Simulation summary

With PET-OMat-S (machine-learned potential), we obtain for the (100) face of Ta$_8$Pt (I4/mmm) (4.8 Å thick film) a surface energy of 2.87 J/m².
Calculations on a titanium atom occupying a bismuth lattice site in SrBi$_2$O$_6$ (P$\bar{3}$1m) (1 of 6 replaced) with r2SCAN yield a lattice constant a of 5.518 Å, a lattice constant c of 5.345 Å, a mean distance from the doped site to its 6 nearest neighbours of 1.972 Å and a change in volume per atom of -2.284 %.
With PBEsol, we obtain for SrLaIn (P6$_3$/mmc) an elastic constant C44 of 23.90 GPa, a Poisson's ratio (Hill average) of 0.225, a longitudinal speed of sound in a polycrystal of 3.474 km/s, a transverse speed of sound in a polycrystal of 2.071 km/s and an elastic Debye temperature of 212.9 K.
Calculations on the (110) surface of Zr4TiC5 (I4/mmm) (6.9 Å film) with HISS yield a density of states within about 0.2 eV of the Fermi level of 0.064 states/eV per atom.
Calculations on Fe$_3$GaSi$_2$ (P6/mmm) with SevenNet-l3i5 (machine-learned potential) yield an elastic constant C44 of 70.23 GPa and a Poisson's ratio (Hill average) of 0.284.
Calculations on the (11$\bar{2}$0) face of RbScS$_2$ (R$\bar{3}$m) (5.7 Å thick film) with r²SCAN+D3(BJ)-ATM yield an ionization potential of 4.31 eV.
Calculations on a neutral zirconium vacancy defect in Zr$_2$Pd$_9$Cu (P4/mmm) (24-atom supercell) with HSE12 yield a density of states within about 0.4 eV of the Fermi level of 0.522 states/eV per atom.
With HSE06, we obtain for NbIr$_2$Cu (I4/mmm) a theoretical band gap of 0.00 eV.
Calculations on the (10-10) surface of NiAs-type NbS (P63/mmc) (11.3 Å film) with r²SCAN+D3(BJ)-ATM yield a density of states within about 0.2 eV of the Fermi level of 0.576 states/eV per atom.
Calculations on a gallium atom occupying an indium lattice site in K$_3$InP$_2$ (Ibam) (12.5% Ga doping) with BEEF-vdW yield a theoretical widest gap near the Fermi level of 0.781 eV and a theoretical gap between filled and empty levels of 0.781 eV.
Calculations on AgHg$_3$BiO$_6$ (R$\bar{3}$c) with SCAN+rVV10 yield a formation energy of -0.49 eV per atom.
With TASK, we obtain for a (0001)-oriented film of Ir (approximately 13 Å thick, with Ru on the outermost Ir sites) a density of states within about 0.2 eV of the Fermi level of 1.040 states/eV per atom.